Calculated properties

We ran r2SCAN+rVV10 on CTe2 (carbon ditelluride) (space group P41212, No. 92) (under 2 GPa pressure) and found that its mean atomic volume is 23.0 Å3/atom.

When AuZrP2 (space group P4/nmm) is calculated with MS-B86bl, the mean atomic volume is 16.9 Å3/atom.

We ran PET-OMat-S+D3(BJ) (machine-learned potential) on Cu2BeGeS4 (space group I-4, No. 82) (ε_biax = -1.5% in the (001) plane) and found that its mean atomic volume is 16.6 Å3/atom.

We ran DFT-r2SCAN on Mo2Ga2C (space group P63/mmc) (-0.8% uniaxial strain along [0001]) and found that its mean atomic volume is 14.5 Å3/atom.

When AlZnCuBa (space group R3m, No. 160) is calculated with DFT-r2SCAN, the mean atomic volume is 24.0 Å3/atom.

We ran DFT-PBEsol on Y2Au5P2 (space group P4/mmm) and found that its mean atomic volume is 18.6 Å3/atom.

We ran DFT-r2SCAN on NiMnSe2O8 (space group P-3m1, No. 164) (remark: not the ground state) and found that its mean atomic volume is 12.7 Å3/atom.

When AlV2 (space group Cmcm, No. 63) is calculated with TM, the mean atomic volume is 13.8 Å3/atom.

We ran DFT-r2SCAN on Zn2FeMn (space group I4/mmm, No. 139) (under 3 GPa pressure) and found that its mean atomic volume is 12.8 Å3/atom.

When Ga2CuNi3Hf2 (space group P3m1, No. 156) is calculated with DFT-r2SCAN, the mean atomic volume is 14.3 Å3/atom.

We ran MACE-MPA-0 (machine-learned potential) on Bi4Hf5 (space group I4/m, No. 87) (ε_biax = -0.8% in the (001) plane) and found that its mean atomic volume is 25.8 Å3/atom.

When InDySe2 (space group R-3m, No. 166) is calculated with MS0, the mean atomic volume is 28.0 Å3/atom.

When ordered Mg0.25Zn0.75Pt (space group I4/mmm, No. 139) (ε_biax = -1.2% in the (100) plane) is calculated with DFT-PBEsol, the mean atomic volume is 14.1 Å3/atom.

When CuAlTe2 (copper aluminum ditelluride) (space group Pmn21, No. 31) is calculated with MACE-MPA-0 (machine-learned potential), the mean atomic volume is 28.3 Å3/atom.

We ran PET-OMat-S (machine-learned potential) on PbK2I4 (space group Imma, No. 74) and found that its mean atomic volume is 44.9 Å3/atom.

We ran CHGNet 0.3.0 (machine-learned potential) on Ni3Au2Zn3 (space group P-4m2) and found that its mean atomic volume is 13.9 Å3/atom.